Zr<sub>2</sub>Si<sub>2</sub>TeSe (P4mm) by GGA-PBEsol → atomic volume 20 A^3/atom
Al<sub>2</sub>NP (Cm) by MACE-MPA-0+D3(BJ) (machine-learned potential) → ΔH<sub>f</sub> -0.9 eV per atom
AlGeO<sub>3</sub> (P-31m) by HSE12 → harmonic mean of the directional hole effective masses 0.624 m₀
V<sub>4</sub>Pd<sub>5</sub>, slab cut parallel to the (001) plane, thickness ≈ 7 Å, Ni substituted for the outermost Pd by GGA-PBEsol → mean nearest-neighbour (NN) spacing 2.456 Å, vertical height h between the lowest and highest atoms 5.165 Å, nearest-neighbor distance between a substituted site and the rest of the film 2.453 Å